Q: What does GGA-PBE give for SnCuIn$_{2}$ (space group No. 164) (remark: doubtful)?
A: The mean magnitude of the group velocity on the Fermi surface is 8.697 10⁵ m/s.